Within r2SCAN+rVV10 with HSE06 band edges, cubic NaBr(110)/monoclinic Ba2ZnO3(010), fit 2 is found to have a ΔEv (NaBr relative to Ba2ZnO3) of -1.01 eV and a ΔEc (NaBr relative to Ba2ZnO3) of -0.144 eV.
Within r2SCAN+rVV10 with HSE06 band edges, cubic KZnF3(110)/orthorhombic LaGaO3(001), fit 2 is found to have a ΔEv (KZnF3 relative to LaGaO3) of -1.69 eV and a ΔEc (KZnF3 relative to LaGaO3) of -0.821 eV.